Simulation summary

an optimally tuned hybrid (PBE-based) gives NaLuTe2 (R-3m) an optimally tuned αSR of 37.4 % and a position variance ⟨r²⟩ − ⟨r⟩² of the tuning Wannier function of 3.10 Å².